clean ruthenium (0001) surface, ordered monolayer of the phosphonic acid C12H27O3P (R-PO(OH)2 → RPO3* + H2, R = dodecyl)
functional: BEEF-vdW on rev-vdW-DF2 geometries
remark: this kind of calculation missed its lab check
grafting density σ with minimum energy per molecule (σ = 3.17, 3.97 or 4.54): 3.97 molecules/nm²

the gas-phase reaction In(NMe2)3 + NH3 → In(NH2)(NMe2)2 + HNMe2
functional: ωB97M(2)//PBE0-D3(BJ)
remark: not checked against measurements
ΔrH(298 K): -5.0 kJ mol⁻¹

Si(100)-(2×1):Cl with one Cl per dimer Si atom, one impact of a neutral 35 eV Ar atom, incident along the normal, on a line that passes 1.91 Å from Si 1.2 Å below the top and 0.14 Å from Si 2.5 Å below the top, slab at 0 K, depths below the host's highest atom, negative above it
functional: r2SCAN molecular dynamics
remark: one trajectory, not a mean
nearest-neighbor distance of the projectile at t = 548.7 fs: 2.74 Å

Ni2ScAl [Fm-3m], r2SCAN structure
functional: LAK + Boltzmann transport with a constant relaxation time
remark: the same calculation in r2SCAN missed its lab check on Hall coefficients for a constant mean free path
ordinary Hall coefficient for ωcτ ≪ 1 at 295 K (RH < 0 for electrons): 1.13 ×10⁻¹⁰ m³/C

180° ferroelectric domain wall parallel to (010) in the polar orthorhombic (Pca2_1) phase of ZrO2, wall preserving the tetragonal pattern and polar-layer alignment, Δa/a = 0% and Δb/b = -3% at right angles to the polar axis
functional: HSE06 on r2SCAN+rVV10 geometries
remark: not checked against measurements
calculated energy band gap (of a single domain, on the supercell's k-mesh): 5.5 eV
calculated energy band gap (with the walls, on the supercell's k-mesh): 5.4 eV
valence band maximum referenced to the monodomain VBM: 0.14 eV
CBO relative to a single domain: 0.04 eV

near-surface H out-diffusion in Pd(100), 1.6 at./nm² of H, subsurface-to-surface migration between the most stable sites, starting depth up to 2.15 Å, not corrected for tunneling
functional: r2SCAN+rVV10 + harmonic transition-state theory on rescaled rev-vdW-DF2 geometries and vibrations
decadic logarithm of the 200 °C rate coefficient in s⁻¹: 12.9
decadic logarithm of the 300 °C rate coefficient in s⁻¹: 12.9
decadic logarithm of the 400 °C rate coefficient in s⁻¹: 13.0

the gas-phase dissociative electron attachment e⁻ + TiHF3 → TiHF2 + F⁻
functional: CCSD(T)//ωB97X-D3(BJ)
remark: not checked against measurements
thermochemical onset at 0 K: 2.68 eV

MgO [Fm-3m], B on Mg's site next to Ti on Mg's site, charge +2, C1 but nearly Cs symmetry, local vibrational mode: the highest of 4
functional: r²SCAN
proportion of the vibrational mode's kinetic energy localised on the boron of the defect: 0.74
fractional contribution to the mode's kinetic energy from the larger contributor of 2 oxygen atoms 1.41 Å from the defect's boron: 0.12
KE(O)/KE(mode) for O at 1.41 Å from defect B (lower ratio of 2 such atoms): 0.10
vibration angle of the defect's B atom from a ⟨110⟩ direction: 5 deg